DFT results

[r2SCAN+D3(BJ)] SeS (C2): mh* (harmonic average over directions) = 0.912 mₑ
[mBJ] BaSrCl4 (P4/mmm), +0.8% biaxial strain in the (110) plane: mh* (harmonic average over directions) = 1.458 mₑ
[DFT (r2SCAN)] HZn₂PS₅ (P-1) (remark: doubtful): mh* (harmonic average over directions) = 1.267 mₑ
[DFT (LDA)] InAl₂P₃ (C2/m) (remark: doubtful): mh* (harmonic average over directions) = 0.318 mₑ
[r2SCAN+D3(BJ)] InAlS₂Se (Cmc2₁), biaxially strained by +1.5% in the (010) plane: mh* (harmonic average over directions) = 0.831 mₑ, E_strained − E_unstrained = 4.169 meV per atom, average in-plane stress (tensile positive) = 1.909 GPa
[DFT (PBEsol)] gamma-MgH2 (Pbcn), +1.6% uniaxial strain along [010], other dimensions held: mh* (harmonic average over directions) = 1.102 mₑ, E_strained − E_unstrained = 0.550 meV per atom, tension-positive uniaxial stress = 1.326 GPa
[DFT (PBEsol)] NaAl2TaO6 (R-3) (remark: doubtful): mh* (harmonic average over directions) = 2.396 mₑ
[BEEF-vdW] Rb3NbTe4 (I-43m): mh* (harmonic average over directions) = 0.922 mₑ, C11 = 22.43 GPa, C12 = 3.84 GPa, C44 = -2.57 GPa
[OFR2] Cu₂HgSiS₄ (I-42m), under 6 GPa pressure: mh* (harmonic average over directions) = 0.419 mₑ
[TASK] Mg₂HgCdSe₄ (P3m1): mh* (harmonic average over directions) = 0.421 mₑ
[vdW-DF2] TlH₂N (P2₁/m), biaxially strained by +1% in the (001) plane (remark: doubtful: a label or description may not fit the structure that was computed): mh* (harmonic average over directions) = 0.790 mₑ
[GFN1-xTB (tight binding)] GaB₃N₄ (Imm2), under 2 GPa pressure (remark: doubtful): mh* (harmonic average over directions) = 1.582 mₑ
[rev-vdW-DF2] La2CAt2 (P-3m1) (remark: doubtful: the gap is so narrow that the bands may be inverted): mh* (harmonic average over directions) = 1.524 mₑ
[DFT (PBEsol)] CaIn₂Te₄ (I422), biaxially strained by -3% in the (001) plane: mh* (harmonic average over directions) = 0.379 mₑ, E_strained − E_unstrained = 12.05 meV per atom, average in-plane stress (tensile positive) = -1.974 GPa
[DFT (r2SCAN)] ScNbO₄ (Cmmm): mh* (harmonic average over directions) = 2.070 mₑ, modulus of rigidity (Hill average) = 95.07 GPa, E_VRH = 246.5 GPa, Poisson's ratio from the Hill-averaged bulk and shear moduli = 0.297, aggregate compressional wave velocity VP = 8.437 km/s
[DFT (r2SCAN)] InAlN2 (P-4m2), at 2 GPa: mh* (harmonic average over directions) = 0.416 mₑ
[DFT (LDA)] Be₂CuInTe₄ (I-42m): mh* (harmonic average over directions) = 0.214 mₑ
[DFT (PBEsol)] Mg₂Zn₃Te₅ (Imm2): mh* (harmonic average over directions) = 0.266 mₑ
[r2SCAN+D3(BJ)] Sn2S3Se (P3m1), +3% biaxial strain in the (0001) plane, other dimensions held (remark: doubtful): mh* (harmonic average over directions) = 0.585 mₑ
[LAK] AgAlSiTe₄ (I-4): mh* (harmonic average over directions) = 0.973 mₑ
[rVV10] C₆H₄F₄Br₂N₂ (P-1) (remark: doubtful): mh* (harmonic average over directions) = 1.652 mₑ
[r2SCAN+D3(BJ)-ATM] C6I6 (P21/c), -0.75% biaxial strain in the (001) plane: mh* (harmonic average over directions) = 1.400 mₑ, E_strained − E_unstrained = 0.243 meV per atom, average in-plane stress (tensile positive) = -0.206 GPa
[MS2] RbLaS2 (R-3m): mh* (harmonic average over directions) = 0.822 mₑ
[r2SCAN+D3(BJ)] AsGaO₃ (P4mm): mh* (harmonic average over directions) = 1.000 mₑ
[HLE16] GaScN2 (P-3m1): mh* (harmonic average over directions) = 0.394 mₑ
[DFT (r2SCAN)] SrZrO₃ (Cmcm), [100]–[001] shear strain: +5.4% (remark: doubtful): mh* (harmonic average over directions) = 1.896 mₑ
[DFT (LDA)] Na₂SeS (P6₃mc), biaxially strained by -1.6% in the (10-10) plane (remark: doubtful): mh* (harmonic average over directions) = 0.538 mₑ
[mBJ] Sr₂Sc₂O₅ (P4/mmm): mh* (harmonic average over directions) = 1.361 mₑ
[DFT (LDA)] C₂N₂O₆S₂ (C2/c), under 3 GPa pressure (remark: doubtful): mh* (harmonic average over directions) = 5.557 mₑ
[r2SCAN+rVV10] C6H8Cl2N2Pd (P2/c), +2% biaxial strain in the (010) plane, other dimensions held (remark: doubtful): mh* (harmonic average over directions) = 1.219 mₑ
[DFT (PBEsol)] Ga₂S₂Te (I4₁md), ε_[100] = +1%, uniaxial (remark: doubtful): mh* (harmonic average over directions) = 0.508 mₑ
[DFT (LDA)] CO₂ (Pbcn), under 4.5 GPa pressure (remark: doubtful): mh* (harmonic average over directions) = 1.999 mₑ